First-principles data

With PBEsol ΔSCF on r²SCAN+rVV10 geometries, we obtain for a C atom (bonded to 3 H and Zn; one of 2 alike) of intact adsorbed ZnMe2 on β-Si3N4(0001) with 6.0 NH2 and 6.0 NH per nm² (coverage 0.67 per nm²) (remark: its lab check passed, but had no case like this) a C 1s binding energy (referenced to the vacuum level of the adsorbate-free surface, calibrated to one measured line) of 287.31 eV. With r²SCAN ΔSCF on r²SCAN+rVV10 geometries, we obtain for a C atom (bonded to H and 2 C, and to 2 Ru of the surface; one of 2 alike) of intact adsorbed Pt(MeCp)Me3 on bare Ru(0001) surface (surface coverage 0.99 nm⁻²) (remark: its lab check passed, but had no case like this; partly dissociated, with a bond stretched by over 18%; at best metastable, as a reacted form is lower) a C 1s BE (vs. E_F, one-point calibration to experiment) of 284.51 eV. With r²SCAN ΔSCF on r²SCAN+rVV10 geometries, we obtain for a C atom (bonded to 3 H and N; C-N 1.44 Å) of gaseous N,N'-dimethyl-2,4-pentanediimine (enamine) (Hnacnac) (in the isolated-molecule limit) a C 1s core ionization energy (vacuum-level reference, calibrated using one measured peak) of 291.58 eV, a ΔBE(C 1s) vs. gas-phase CH4 (reference C bonded to 4 H) of 0.74 eV, a C 1s CLS in the initial-state approximation, relative to C bonded to 4 H in an isolated CH4 molecule of 1.43 eV and an electronic relaxation part of the carbon 1s XPS shift, referenced to C attached to 4 H in CH4 vapour of -0.69 eV. Calculations on a C atom (in C6H19BHfN3O2; bonded to 3 H and N; one of 6 alike) of the adsorbed product of the step B-O-H* + Hf(NMe2)4 → B-O-Hf(NMe2)3* + HNMe2 (earlier: BCl3 binds at O-H and loses Cl as HCl, then H2O replaces the grafted group's Cl with OH, releasing HCl (twice)) on low-cristobalite SiO2 (101) facet terminated by single silanols at 4.9/nm² (surface coverage 0.61 nm⁻²) with PBEsol ΔSCF on r²SCAN+rVV10 geometries (remark: its lab check passed, but had no case like this; the product may have lower forms) yield a C 1s binding energy (referenced to the vacuum level of the adsorbate-free surface, calibrated to one measured line) of 290.74 eV. Calculations on a C atom (bonded to H and 2 C; the 2nd highest in binding energy of 3 such; one of 2 alike) of gaseous phenol (in the isolated-molecule limit) with HSE06 ΔSCF on r²SCAN+rVV10 geometries yield a C 1s core ionization energy (vacuum-level reference, calibrated using one measured peak) of 290.17 eV and a ΔBE(C 1s) vs. gas-phase CH4 (reference C bonded to 4 H) of -0.67 eV. With r²SCAN ΔSCF on r²SCAN+rVV10 geometries, we obtain for a C atom (in C6H16NSi; bonded to H, N and 2 C; one of 2 alike) of reacted SiH3(NiPr2) (split into C6H16NSi (on Mo) and H (on Mo)) on bare Mo(110) surface (surface coverage 0.89 nm⁻²) (remark: its lab check passed, but had no case like this; other products may be lower; the hole is probably overscreened in this small cell; a charge-transfer final state, so the main line may lie higher) a C 1s BE (vs. E_F, one-point calibration to experiment) of 286.00 eV. With HSE06 ΔSCF on r²SCAN+rVV10 geometries, we obtain for a C atom (in C8H11O2Si; bonded to H and 2 C; one of 5 alike) of the adsorbed product of the step Si-H* + SiPh(OMe)3 → Si-SiPh(OMe)2* + MeOH on Si(100)-(2×1):H with H–Si–Si–H dimers (surface coverage 0.85 nm⁻²) (remark: its lab check passed, but had no case like this; the product may have lower forms; less sure, as electrons probably drifted into a level that the hole pulls down) a C 1s binding energy (referenced to the vacuum level of the adsorbate-free surface, calibrated to one measured line) of 289.32 eV. With RPBE ΔSCF on r²SCAN+rVV10 geometries, we obtain for a C atom (in CHO; bonded to H and O, and to Co of the surface) of reacted HCOOH (split into OH (on Si) and CHO (on Co and Si)) on bare CoSi2(111), ending in a Si-Co-Si trilayer (coverage 0.91 per nm²) (remark: its lab check passed, but had no case like this; other products may be lower) a C 1s BE (vs. E_F, one-point calibration to experiment) of 284.81 eV. Calculations on a C atom (in C2H6N; bonded to 3 H and N; one of 2 alike) of the adsorbed product of the step Hf(NMe2)4 → Hf(NMe2)3* + NMe2* on clean GaN(10-10) (surface coverage 1.01 nm⁻²) with r²SCAN ΔSCF on r²SCAN+rVV10 geometries (remark: its lab check passed, but had no case like this; the product may have lower forms) yield a C 1s binding energy (referenced to the vacuum level of the adsorbate-free surface, calibrated to one measured line) of 290.35 eV. With RPBE ΔSCF on r²SCAN+rVV10 geometries, we obtain for a C atom (in C6H5CoO; bonded to H, 2 C and Co; one of 5 alike) of the adsorbed product of the step CoCp(CO)2 → Co(C5H5)(CO)* + CO* on bare Rh(111) surface (surface coverage 1.01 nm⁻²) (remark: its lab check passed, but had no case like this; the product may have lower forms; a charge-transfer final state, so the main line may lie higher) a C 1s BE (vs. E_F, one-point calibration to experiment) of 284.26 eV. With PBEsol ΔSCF on r²SCAN+rVV10 geometries, we obtain for a C atom (in C4H13AlN; bonded to 2 H, N and C) of reacted AlH3(NEtMe2) (split into C4H13AlN (on Cu) and H (on Cu)) on bare Cu(111) surface (surface coverage 1.14 nm⁻²) (remark: its lab check passed, but had no case like this; other products may be lower; the hole is probably overscreened in this small cell) a C 1s BE (vs. E_F, one-point calibration to experiment) of 286.30 eV. Calculations on a C atom (in CH3; bonded to 3 H, and to Ge of the surface) of reacted InMe3 (split into C2H6In (on Ge) and CH3 (on Ge)) on clean Ge(100)-p(2×2) surface with asymmetric dimers (surface coverage 0.78 nm⁻²) with HSE06 ΔSCF on r²SCAN+rVV10 geometries (remark: its lab check passed, but had no case like this; other products may be lower) yield a C 1s binding energy (referenced to the vacuum level of the adsorbate-free surface, calibrated to one measured line) of 288.57 eV. With r²SCAN ΔSCF on r²SCAN+rVV10 geometries, we obtain for a C atom (in C6H17HfN2O; bonded to 2 H, N and C; one of 2 alike) of the adsorbed product of the step O-Hf(NEtMe)3* + H2O → O-Hf(NEtMe)2(OH)* + HNEtMe (earlier: Hf(NEtMe)4 binds at O-H and loses NEtMe as HNEtMe) on hydroxylated monoclinic HfO2 (001) facet with 7.6 μ-OH groups per nm² (surface coverage 0.95 nm⁻²) (remark: its lab check passed, but had no case like this; the product may have lower forms) a C 1s binding energy (referenced to the vacuum level of the adsorbate-free surface, calibrated to one measured line) of 290.33 eV. Calculations on a C atom (bonded to 2 C and O) of intact adsorbed hexafluoroacetylacetone (enol) on bare Si0.5Ge0.5(100), with buckled dimers (p(2×2)) (coverage 0.82 per nm²) with PBEsol ΔSCF on r²SCAN+rVV10 geometries (remark: its lab check passed, but had no case like this; one random arrangement of the alloy; less sure, as electrons probably drifted into a level that the hole pulls down) yield a C 1s binding energy (referenced to the vacuum level of the adsorbate-free surface, calibrated to one measured line) of 291.42 eV. With PBEsol ΔSCF on r²SCAN+rVV10 geometries, we obtain for a C atom (in C7H12NOZr; bonded to H, 2 C and Zr; one of 5 alike) of the adsorbed product of the step O-Zr(C5H5)(NMe2)2* + H2O → O-Zr(C5H5)(NMe2)(OH)* + HNMe2 (earlier: ZrCp(NMe2)3 binds at O-H and loses NMe2 as HNMe2) on hydroxylated monoclinic ZrO2 (-111) facet with 4.5 μ-OH groups per nm² (surface coverage 0.75 nm⁻²) (remark: its lab check passed, but had no case like this; the product may have lower forms) a C 1s binding energy (referenced to the vacuum level of the adsorbate-free surface, calibrated to one measured line) of 289.52 eV. Calculations on a C atom (bonded to O and W, and to O of the surface) of intact adsorbed W(CO)6 on bare amorphous InGaZnO4 (coverage 0.86 per nm²) with r²SCAN ΔSCF on r²SCAN+rVV10 geometries (remark: its lab check passed, but had no case like this; one small patch, and a learned potential made the glass; a bond of the surface opens; less sure, as electrons probably drifted into a level that the hole pulls down) yield a C 1s binding energy (referenced to the vacuum level of the adsorbate-free surface, calibrated to one measured line) of 293.66 eV. Calculations on a C atom (in C2H5Zn; bonded to 3 H and C) of the adsorbed product of the step O-H* + ZnEt2 → O-ZnEt* + C2H6 on hydroxylated w-ZnO(0001) with a bridging OH coverage of 5.6 nm⁻² (surface coverage 0.92 nm⁻²) with HSE06 ΔSCF on r²SCAN+rVV10 geometries (remark: its lab check passed, but had no case like this; the slab has an unscreened polarization field; the slab's own field lowers the top's lines by roughly 0.2 eV against the substrate's; the product may have lower forms) yield a C 1s binding energy (referenced to the vacuum level of the adsorbate-free surface, calibrated to one measured line) of 288.28 eV. Calculations on a C atom (in C7H18NSi, which has no bond to the surface; bonded to 2 H and 2 C; one of 2 alike) of reacted trimethyl(pyrrolidino)silane (turned into C7H18NSi (with H from the slab, with no bond to the surface)) on TiN(111) covered by 2/3 ML O + 1/3 ML OH, both on the N sites that continue the bulk lattice (surface coverage 1.08 nm⁻²) with RPBE ΔSCF on r²SCAN+rVV10 geometries (remark: its lab check passed, but had no case like this; an idealized termination; other products may be lower; the hole is probably overscreened in this small cell; a charge-transfer final state, so the main line may lie higher) yield a C 1s BE (vs. E_F, one-point calibration to experiment) of 286.46 eV. With RPBE ΔSCF on r²SCAN+rVV10 geometries, we obtain for a C atom (in C4F5; bonded to 2 F and 2 C; one of 2 alike) of reacted octafluorocyclobutane (split into F (on Ti), C4F5 (on Ti) and 2 × F (on Si and Ti)) on clean C54-TiSi2(001) slab (surface coverage 0.64 nm⁻²) (remark: its lab check passed, but had no case like this; the thin slab distorts; the surface is metastable, as it has a lower form; other products may be lower) a C 1s BE (vs. E_F, one-point calibration to experiment) of 288.84 eV. Calculations on a C atom (in C6H15NSi; bonded to H, N and 2 C; one of 2 alike) of reacted SiH3(NiPr2) (split into C6H15NSi (on Al and Ru) and 2 × H (on Ru)) on bare RuAl(110) (coverage 1.00 per nm²) with r²SCAN ΔSCF on r²SCAN+rVV10 geometries (remark: its lab check passed, but had no case like this; other products may be lower) yield a C 1s BE (vs. E_F, one-point calibration to experiment) of 285.59 eV. Calculations on a C atom (bonded to H and 2 C; one of 5 alike) of intact adsorbed aniline on am-Al2O3 with a surface F concentration of 7.2 at./nm² (surface coverage 0.90 nm⁻²) with r²SCAN ΔSCF on r²SCAN+rVV10 geometries (remark: its lab check passed, but had no case like this; one small patch, and a learned potential made the glass; the surface is metastable, as it has a lower form; a bond of the surface opens) yield a C 1s binding energy (referenced to the vacuum level of the adsorbate-free surface, calibrated to one measured line) of 290.89 eV. Calculations on an added C atom (bonded to 1 H at 1.09 Å and 3 O at 1.39 to 1.42 Å; 0.6 Å into the amorphous InGaZnO4 from the interface) at C on O's site with added H (charge +4; spin moment 1 μB; 0.4 Å into the amorphous InGaZnO4 from the interface) in a stack of amorphous InGaZnO4 with an amorphous Al2O3 overlayer with PBEsol ΔSCF on HSE06 geometries (remark: atoms' shifts narrowly missed their lab check; one small model of the interface; the mean of any spin-split line; includes a wider rearrangement of the stack; atoms move off their sites; a lower structure may be missing) yield a C 1s BE vs. amorphous InGaZnO4 VBM (calibrated to one measured line) of 287.90 eV. With RPBE ΔSCF on r²SCAN+rVV10 geometries, we obtain for a C atom (bonded to 3 H and C) of intact adsorbed EtCOOH on bare NiSi(010), in the setting Pnma, whose b is the shortest axis (coverage 0.89 per nm²) (remark: its lab check passed, but had no case like this; the thin slab distorts; the surface is metastable, as it has a lower form; at best metastable, as a reacted form is lower; a bond of the surface opens) a C 1s BE (vs. E_F, one-point calibration to experiment) of 284.48 eV. Calculations on a C atom (in C5HF6O2; bonded to 3 F and C; one of 2 alike) of reacted hexafluoroacetylacetone (enol) (split into C5HF6O2 (on Ti) and H (on O)) on bare TiO2 anatase (101) surface (surface coverage 0.86 nm⁻²) with PBEsol ΔSCF on r²SCAN+rVV10 geometries (remark: its lab check passed, but had no case like this; other products may be lower) yield a C 1s binding energy (referenced to the vacuum level of the adsorbate-free surface, calibrated to one measured line) of 297.40 eV. With PBEsol ΔSCF on r²SCAN+rVV10 geometries, we obtain for a C atom (bonded to 2 N and C) of gaseous N,N'-dimethylacetamidine (HMe-amd) (in the isolated-molecule limit) a C 1s core ionization energy (vacuum-level reference, calibrated using one measured peak) of 292.05 eV and a ΔBE(C 1s) vs. gas-phase CH4 (reference C bonded to 4 H) of 1.21 eV. Calculations on a C atom (bonded to H, 2 C and Ru; one of 7 alike) of intact adsorbed Ru(EtCp)2 on Ir(111) surface with a 1/4 ML (2×2) oxygen overlayer in fcc hollow sites (surface coverage 0.98 nm⁻²) with PBEsol ΔSCF on r²SCAN+rVV10 geometries (remark: its lab check passed, but had no case like this; partly dissociated, with a bond stretched by over 18%; the hole is probably overscreened in this small cell) yield a C 1s BE (vs. E_F, one-point calibration to experiment) of 285.07 eV. Calculations on a C atom (bonded to O and Mo, and to 3 Co of the surface; one of 2 alike) of intact adsorbed Mo(CO)6 on bare Co(0001) (coverage 1.19 per nm²) with r²SCAN ΔSCF on r²SCAN+rVV10 geometries (remark: its lab check passed, but had no case like this; at best metastable, as a reacted form is lower) yield a C 1s BE (vs. E_F, one-point calibration to experiment) of 285.13 eV. Calculations on a C atom (in C2H5; bonded to 2 H and C, and to 3 W of the surface) of reacted ZnEt2 (split into C2H5Zn (on W) and C2H5 (on W)) on bare W(110) (coverage 0.88 per nm²) with r²SCAN ΔSCF on r²SCAN+rVV10 geometries (remark: its lab check passed, but had no case like this; other products may be lower) yield a C 1s BE (vs. E_F, one-point calibration to experiment) of 284.81 eV. Calculations on a C atom (bonded to 2 C and N) of intact adsorbed aniline on bare MgO(100) (coverage 0.71 per nm²) with r²SCAN ΔSCF on r²SCAN+rVV10 geometries yield a C 1s binding energy (referenced to the vacuum level of the adsorbate-free surface, calibrated to one measured line) of 291.02 eV. Calculations on a C atom (bonded to 3 H and N; one of 4 alike) of gaseous bis(tert-butylimido)bis(dimethylamido)molybdenum (Mo(NtBu)2(NMe2)2) (isolated molecule) with PBEsol ΔSCF on r²SCAN+rVV10 geometries (remark: its lab check passed, but lacked some of these elements) yield a C 1s core ionization energy (vacuum-level reference, calibrated using one measured peak) of 290.74 eV and a ΔBE(C 1s) vs. gas-phase CH4 (reference C bonded to 4 H) of -0.10 eV. With PBEsol ΔSCF on r²SCAN+rVV10 geometries, we obtain for a C atom (bonded to 3 H and C; the lower in binding energy of 2 such; one of 2 alike) of gaseous N,N'-diisopropylformamidine (HiPr-fmd) (in the isolated-molecule limit) a C 1s core ionization energy (vacuum-level reference, calibrated using one measured peak) of 290.01 eV and a ΔBE(C 1s) vs. gas-phase CH4 (reference C bonded to 4 H) of -0.83 eV. Calculations on a C atom (bonded to N and 3 C; one of 2 alike) of gaseous 1,4-di-tert-butyl-1,4-diazabutadiene (tBu-dad) (in the isolated-molecule limit) with PBEsol ΔSCF on r²SCAN+rVV10 geometries yield a C 1s core ionization energy (vacuum-level reference, calibrated using one measured peak) of 291.40 eV and a ΔBE(C 1s) vs. gas-phase CH4 (reference C bonded to 4 H) of 0.56 eV.